First-principles data

* Nb3Ir (space group Pm-3n): LDA E<sub>f</sub> -0.42 eV per atom
* MoTaCr<sub>2</sub>C<sub>4</sub> (space group P2/m): GGA-PBEsol E<sub>f</sub> -0.08 eV per atom
* HfAg<sub>3</sub>NaS<sub>4</sub> (space group Ima2): HSE06 E<sub>f</sub> -0.80 eV per atom
* CoMnTi<sub>4</sub> (space group Cmmm): RPA@r²SCAN E<sub>f</sub> -0.17 eV per atom